Simulation summary

the gas-phase reaction SnMe3(CF3) → SnMe3 + CF3 was studied in a collision-limit estimate on r2SCAN-D4//PBE0-D3(BJ) (remark: not checked against measurements), where its log10 of the upper limit to the high-pressure-limit rate constant (s⁻¹) at 200 °C equals -10.6, its log10 of the upper limit to the high-pressure-limit rate constant (s⁻¹) at 300 °C equals -5.4 and its log10 of the upper limit to the high-pressure-limit rate constant (s⁻¹) at 400 °C equals -1.7.
Within a collision-limit estimate on ωB97M(2)//PBE0-D3(BJ), the gas-phase reaction ReCp(CO)2(NH3) → ReCp(CO)2 + NH3 (remark: not checked against measurements) is found to have a log10 of the upper limit to the high-pressure-limit rate constant (s⁻¹) at 200 °C of -0.7, a log10 of the upper limit to the high-pressure-limit rate constant (s⁻¹) at 300 °C of 2.5 and a log10 of the upper limit to the high-pressure-limit rate constant (s⁻¹) at 400 °C of 4.7.
Within a collision-limit estimate on CCSD(T)//PBE0-D3(BJ), the gas-phase reaction Sn(MeCp)2 → Sn(MeCp) + MeCp (remark: not checked against measurements) is found to have a log10 of the upper limit to the high-pressure-limit rate constant (s⁻¹) at 200 °C of -9.1, a log10 of the upper limit to the high-pressure-limit rate constant (s⁻¹) at 300 °C of -3.9 and a log10 of the upper limit to the high-pressure-limit rate constant (s⁻¹) at 400 °C of -0.3.
Within a collision-limit estimate on r2SCAN-D4//PBE0-D3(BJ), the gas-phase reaction As(NHtBu)3 → As(NHtBu)2 + NHtBu (remark: not checked against measurements) is found to have a log10 of the upper limit to the high-pressure-limit rate constant (s⁻¹) at 200 °C of -5.4, a log10 of the upper limit to the high-pressure-limit rate constant (s⁻¹) at 300 °C of -0.7 and a log10 of the upper limit to the high-pressure-limit rate constant (s⁻¹) at 400 °C of 2.7.
Within a collision-limit estimate on r2SCAN-D4//PBE0-D3(BJ), the gas-phase reaction Pt(dmamp)2 → Pt(dmamp) + dmamp (dmamp: 1-dimethylamino-2-methyl-2-propoxo) (remark: not checked against measurements) is found to have a log10 of the upper limit to the high-pressure-limit rate constant (s⁻¹) at 200 °C of -30.4, a log10 of the upper limit to the high-pressure-limit rate constant (s⁻¹) at 300 °C of -21.0 and a log10 of the upper limit to the high-pressure-limit rate constant (s⁻¹) at 400 °C of -14.4.
the gas-phase reaction [SiMe2]2 → 2 SiMe2 was studied in a collision-limit estimate on PBE0-D3(BJ) (remark: not checked against measurements), where its log10 of the upper limit to the high-pressure-limit rate constant (s⁻¹) at 200 °C equals -8.2, its log10 of the upper limit to the high-pressure-limit rate constant (s⁻¹) at 300 °C equals -3.4 and its log10 of the upper limit to the high-pressure-limit rate constant (s⁻¹) at 400 °C equals 0.0.
Within a collision-limit estimate on ωB97M-V//PBE0-D3(BJ), the gas-phase reaction Sr(acnac)2 → Sr(acnac) + acnac (acnac: 4-methylamino-3-penten-2-onato) (remark: not checked against measurements) is found to have a log10 of the upper limit to the high-pressure-limit rate constant (s⁻¹) at 200 °C of -28.8, a log10 of the upper limit to the high-pressure-limit rate constant (s⁻¹) at 300 °C of -20.2 and a log10 of the upper limit to the high-pressure-limit rate constant (s⁻¹) at 400 °C of -14.2.
Within a collision-limit estimate on ωB97M-V//PBE0-D3(BJ), the gas-phase reaction Ag(Me-amd) → Ag + Me-amd (Me-amd: N,N'-dimethylacetamidinato) (remark: not checked against measurements) is found to have a log10 of the upper limit to the high-pressure-limit rate constant (s⁻¹) at 200 °C of -5.6, a log10 of the upper limit to the high-pressure-limit rate constant (s⁻¹) at 300 °C of -1.8 and a log10 of the upper limit to the high-pressure-limit rate constant (s⁻¹) at 400 °C of 0.9.
Within a collision-limit estimate on CCSD(T)//PBE0-D3(BJ), the gas-phase reaction CuCp(NMe3) → CuCp + NMe3 (remark: not checked against measurements) is found to have a log10 of the upper limit to the high-pressure-limit rate constant (s⁻¹) at 200 °C of -2.4, a log10 of the upper limit to the high-pressure-limit rate constant (s⁻¹) at 300 °C of 1.1 and a log10 of the upper limit to the high-pressure-limit rate constant (s⁻¹) at 400 °C of 3.5.
Within a collision-limit estimate on r2SCAN-D4//PBE0-D3(BJ), the gas-phase reaction BCl(OH)2 → B(OH)2 + Cl (remark: not checked against measurements) is found to have a log10 of the upper limit to the high-pressure-limit rate constant (s⁻¹) at 200 °C of -37.9, a log10 of the upper limit to the high-pressure-limit rate constant (s⁻¹) at 300 °C of -28.3 and a log10 of the upper limit to the high-pressure-limit rate constant (s⁻¹) at 400 °C of -21.6.
the gas-phase reaction InH3(NH2Me) → InH3 + MeNH2 was studied in a collision-limit estimate on CCSD(T)//PBE0-D3(BJ) (remark: not checked against measurements), where its log10 of the upper limit to the high-pressure-limit rate constant (s⁻¹) at 200 °C equals 7.5, its log10 of the upper limit to the high-pressure-limit rate constant (s⁻¹) at 300 °C equals 9.0 and its log10 of the upper limit to the high-pressure-limit rate constant (s⁻¹) at 400 °C equals 10.1.
Within a collision-limit estimate on r2SCAN-D4//PBE0-D3(BJ), the gas-phase reaction ReCp(CO)2(N2) → ReCp(CO)(N2) + CO (remark: not checked against measurements; a ground state's spin is unsure) is found to have a log10 of the upper limit to the high-pressure-limit rate constant (s⁻¹) at 200 °C of -14.9, a log10 of the upper limit to the high-pressure-limit rate constant (s⁻¹) at 300 °C of -9.1 and a log10 of the upper limit to the high-pressure-limit rate constant (s⁻¹) at 400 °C of -5.1.
the gas-phase reaction BCl2(OMe) → BCl2 + OMe was studied in a collision-limit estimate on ωB97M(2)//PBE0-D3(BJ) (remark: not checked against measurements), where its log10 of the upper limit to the high-pressure-limit rate constant (s⁻¹) at 200 °C equals -44.1, its log10 of the upper limit to the high-pressure-limit rate constant (s⁻¹) at 300 °C equals -33.2 and its log10 of the upper limit to the high-pressure-limit rate constant (s⁻¹) at 400 °C equals -25.4.
Within a collision-limit estimate on r2SCAN-D4//PBE0-D3(BJ), the gas-phase reaction AsMe2(vinyl) → AsMe2 + vinyl (remark: not checked against measurements) is found to have a log10 of the upper limit to the high-pressure-limit rate constant (s⁻¹) at 200 °C of -12.1, a log10 of the upper limit to the high-pressure-limit rate constant (s⁻¹) at 300 °C of -6.6 and a log10 of the upper limit to the high-pressure-limit rate constant (s⁻¹) at 400 °C of -2.8.
Within a collision-limit estimate on ωB97M-V//PBE0-D3(BJ), the gas-phase reaction PEt2 → PEt + Et (remark: not checked against measurements) is found to have a log10 of the upper limit to the high-pressure-limit rate constant (s⁻¹) at 200 °C of -11.1, a log10 of the upper limit to the high-pressure-limit rate constant (s⁻¹) at 300 °C of -5.6 and a log10 of the upper limit to the high-pressure-limit rate constant (s⁻¹) at 400 °C of -1.8.
Within a collision-limit estimate on r2SCAN-D4//PBE0-D3(BJ), the gas-phase reaction [Mo(OEt)4]2 → 2 Mo(OEt)4 (remark: not checked against measurements; a ground state's spin is unsure) is found to have a log10 of the upper limit to the high-pressure-limit rate constant (s⁻¹) at 200 °C of 1.5, a log10 of the upper limit to the high-pressure-limit rate constant (s⁻¹) at 300 °C of 5.0 and a log10 of the upper limit to the high-pressure-limit rate constant (s⁻¹) at 400 °C of 7.5.
the gas-phase reaction MoO(OiPr)4 → MoO(OiPr)3 + OiPr was studied in a collision-limit estimate on PBE0-D3(BJ) (remark: not checked against measurements), where its log10 of the upper limit to the high-pressure-limit rate constant (s⁻¹) at 200 °C equals -7.7, its log10 of the upper limit to the high-pressure-limit rate constant (s⁻¹) at 300 °C equals -2.6 and its log10 of the upper limit to the high-pressure-limit rate constant (s⁻¹) at 400 °C equals 0.9.
Within a collision-limit estimate on CCSD(T)//PBE0-D3(BJ), the gas-phase reaction Mo(CO)5(PH3) → Mo(CO)5 + PH3 (remark: not checked against measurements) is found to have a log10 of the upper limit to the high-pressure-limit rate constant (s⁻¹) at 200 °C of 0.7, a log10 of the upper limit to the high-pressure-limit rate constant (s⁻¹) at 300 °C of 3.5 and a log10 of the upper limit to the high-pressure-limit rate constant (s⁻¹) at 400 °C of 5.4.
Within a collision-limit estimate on r2SCAN-D4//PBE0-D3(BJ), the gas-phase reaction Co(CO)2(NO)(PMe3) → Co(CO)2(NO) + PMe3 (remark: not checked against measurements; the functionals disagree widely; the program warned about an electronic state) is found to have a log10 of the upper limit to the high-pressure-limit rate constant (s⁻¹) at 200 °C of -4.2, a log10 of the upper limit to the high-pressure-limit rate constant (s⁻¹) at 300 °C of -0.1 and a log10 of the upper limit to the high-pressure-limit rate constant (s⁻¹) at 400 °C of 2.8.
Within a collision-limit estimate on ωB97M-V//PBE0-D3(BJ), the gas-phase reaction TaF4(OiPr) → TaF4 + OiPr (remark: not checked against measurements) is found to have a log10 of the upper limit to the high-pressure-limit rate constant (s⁻¹) at 200 °C of -30.6, a log10 of the upper limit to the high-pressure-limit rate constant (s⁻¹) at 300 °C of -21.9 and a log10 of the upper limit to the high-pressure-limit rate constant (s⁻¹) at 400 °C of -15.8.
Within a collision-limit estimate on ωB97M-V//PBE0-D3(BJ), the gas-phase reaction SOCl2 → SCl2 + O (remark: not checked against measurements) is found to have a log10 of the upper limit to the high-pressure-limit rate constant (s⁻¹) at 200 °C of -29.4, a log10 of the upper limit to the high-pressure-limit rate constant (s⁻¹) at 300 °C of -21.3 and a log10 of the upper limit to the high-pressure-limit rate constant (s⁻¹) at 400 °C of -15.6.
Within a collision-limit estimate on ωB97M-V//PBE0-D3(BJ), the gas-phase reaction HfF2Cl2 → HfF2Cl + Cl (remark: not checked against measurements) is found to have a log10 of the upper limit to the high-pressure-limit rate constant (s⁻¹) at 200 °C of -39.2, a log10 of the upper limit to the high-pressure-limit rate constant (s⁻¹) at 300 °C of -29.4 and a log10 of the upper limit to the high-pressure-limit rate constant (s⁻¹) at 400 °C of -22.6.
Within a collision-limit estimate on PBE0-D3(BJ), the gas-phase reaction SiMe3(NHEt) → SiMe3 + NHEt (remark: not checked against measurements) is found to have a log10 of the upper limit to the high-pressure-limit rate constant (s⁻¹) at 200 °C of -25.3, a log10 of the upper limit to the high-pressure-limit rate constant (s⁻¹) at 300 °C of -17.5 and a log10 of the upper limit to the high-pressure-limit rate constant (s⁻¹) at 400 °C of -12.1.
Within a collision-limit estimate on ωB97M(2)//PBE0-D3(BJ), the gas-phase reaction GaH2Me → GaH2 + Me (remark: not checked against measurements) is found to have a log10 of the upper limit to the high-pressure-limit rate constant (s⁻¹) at 200 °C of -17.6, a log10 of the upper limit to the high-pressure-limit rate constant (s⁻¹) at 300 °C of -11.4 and a log10 of the upper limit to the high-pressure-limit rate constant (s⁻¹) at 400 °C of -7.0.